DFT results

[r2SCAN + transition-state theory with a kT/h prefactor] SiO2 on Si(001), Si dangling bond (backed by three Si, a model of the Pb1 centre) near the interface, 0.6 Å into the Si from interface 2, total charge 0, reaction: Si-H + H2S → Si-SH + H2 (remark: one path at one site in one model; the reactants have a lower arrangement; not checked against measurements): log10(k_f/s⁻¹) with zero-point energy correction at 125 °C = -3.4, log10(k_f/s⁻¹) with zero-point energy correction at 400 °C = 3.5
[HSE06 + transition-state theory with a kT/h prefactor] an In dangling bond (backed by two P and one O) near the interface of Al2O3 on In-terminated InP(001), 0.5 Å into the InP from interface 1, the upper cation-terminated (001) face of InP against Al2O3, total charge 0, reaction: In-H → bare In + H in a nearby bond (remark: one path at one site in one model; the bonds that change differ from those named; not checked against measurements): log10(k_f/s⁻¹) with zero-point energy correction at 125 °C = -4.6, log10(k_f/s⁻¹) with zero-point energy correction at 400 °C = 2.8, log10(k_reverse [s⁻¹]) at 125 °C, incl. ZPE = 6.1, log10(k_reverse [s⁻¹]) at 400 °C, incl. ZPE = 9.1
[RPBE + transition-state theory with a kT/h prefactor] a regular Al-O bond near the interface of Al2O3 on In0.5Ga0.5As(110), 1.8 Å into the amorphous Al2O3 from interface 1, the upper (110) face of In0.5Ga0.5As against Al2O3, total charge 0, reaction: Al-O + H2 → Al-H + H-O (remark: one path at one site in one model; may include a change elsewhere in the stack; no saddle lies above both ends; not checked against measurements): log10(k_f/s⁻¹) with zero-point energy correction at 125 °C = 0.5, log10(k_f/s⁻¹) with zero-point energy correction at 400 °C = 5.8
[r2SCAN + transition-state theory with a kT/h prefactor] an O vacancy near the interface of HfO2 on Si(001), 6.5 Å into the amorphous HfO2 from interface 1, the upper (001) face of Si against HfO2, total charge +1, reaction: H in the O vacancy → the vacancy + H on a nearby anion (remark: one path at one site in one model; not checked against measurements): log10(k_f/s⁻¹) with zero-point energy correction at 125 °C = -17.3, log10(k_f/s⁻¹) with zero-point energy correction at 400 °C = -4.8